Simulation summary

optB88-vdW on rev-vdW-DF2 geometries predicts that an ordered monolayer of the thiol C12H10S (R-SH → RS* + ½ H2, R = biphenyl-4-yl) on bare Cu(111) (5.21 molecules per nm², 2 per cell) (remark: this kind of calculation missed its lab check; without the metal adatoms that real thiolates bind; such changes were mostly too negative; noisy by about 0.05 eV) has a work function change upon coating of -1.48 eV.

r²SCAN+rVV10 on rev-vdW-DF2 geometries gives an ordered monolayer of the thiol C2H6S (R-SH → RS* + ½ H2, R = ethyl) on bare W(110) surface (4.72 molecules per nm², 1 per cell) (remark: this kind of calculation missed its lab check; such changes were mostly too negative) a work function change upon coating of -2.25 eV.